r2SCAN gives Ag₆Au₃In (No. 11) a modulus of rigidity of 24 GPa and a Young's modulus (Y) of 66 GPa.

r²SCAN+rVV10 predicts that Sb₄Te₃Se₃ (No. 11) has a modulus of rigidity of 11 GPa and a Young's modulus (Y) of 29 GPa.

r²SCAN+rVV10 gives Y₃Pd₂ (No. 148) a modulus of rigidity of 10 GPa and a Young's modulus (Y) of 27 GPa.

r2SCAN predicts that CoIr₂ (No. 71) has a modulus of rigidity of 169 GPa and a Young's modulus (Y) of 428 GPa.

r2SCAN predicts that Ba₅Al₉ (No. 166) has a modulus of rigidity of 30 GPa and a Young's modulus (Y) of 72 GPa.

r²SCAN+U gives Bi2FeGaO6 (P1) a modulus of rigidity of 38 GPa and a Young's modulus (Y) of 100 GPa.

r2SCAN predicts that Rh₄Zn₃As (No. 229) has a modulus of rigidity of 84 GPa and a Young's modulus (Y) of 221 GPa.

r2SCAN gives Ca₂Ga₂O₅ (No. 46) a modulus of rigidity of 69 GPa and a Young's modulus (Y) of 178 GPa.

r²SCAN+rVV10 gives BaMg₅Bi₄ (No. 164) a modulus of rigidity of 18 GPa and a Young's modulus (Y) of 48 GPa.

r2SCAN predicts that TlY₅Te₅ (No. 8) has a modulus of rigidity of 27 GPa and a Young's modulus (Y) of 68 GPa.

r2SCAN gives Mo3Pt2N (P4132) a modulus of rigidity of 141 GPa and a Young's modulus (Y) of 369 GPa.

r2SCAN predicts that LiNi₄O₅ (No. 87) has a modulus of rigidity of 97 GPa and a Young's modulus (Y) of 248 GPa.

r²SCAN+rVV10 gives Mg7Au2In (P4/mmm) a modulus of rigidity of 17 GPa and a Young's modulus (Y) of 46 GPa.

r²SCAN+rVV10 gives Al2TeSe2 (Cc) a modulus of rigidity of 21 GPa and a Young's modulus (Y) of 53 GPa.

r²SCAN+U predicts that BaCaCrF₇ (No. 14) has a modulus of rigidity of 24 GPa and a Young's modulus (Y) of 64 GPa.

r²SCAN+rVV10 gives tetraindium tritelluride (No. 58) a modulus of rigidity of 18 GPa and a Young's modulus (Y) of 44 GPa.

r2SCAN gives BaNbS3 (Pm-3m) a modulus of rigidity of 46 GPa and a Young's modulus (Y) of 118 GPa.

r2SCAN predicts that SrCu₄Si₂ (No. 65) has a modulus of rigidity of 55 GPa and a Young's modulus (Y) of 137 GPa.

r²SCAN+U predicts that nickel phosphate (No. 64) has a modulus of rigidity of 88 GPa and a Young's modulus (Y) of 225 GPa.

r2SCAN predicts that double perovskite Ca2MnReO6 (P21/c) has a modulus of rigidity of 64 GPa and a Young's modulus (Y) of 164 GPa.

r2SCAN predicts that Y₆In₂N (No. 225) has a modulus of rigidity of 42 GPa and a Young's modulus (Y) of 104 GPa.

r2SCAN gives La2SnTe (C2/c) a modulus of rigidity of 28 GPa and a Young's modulus (Y) of 71 GPa.

r2SCAN predicts that Y₃InC (No. 221) has a modulus of rigidity of 70 GPa and a Young's modulus (Y) of 164 GPa.

PBEsol gives LiMgPtGe (No. 216) a modulus of rigidity of 39 GPa and a Young's modulus (Y) of 104 GPa.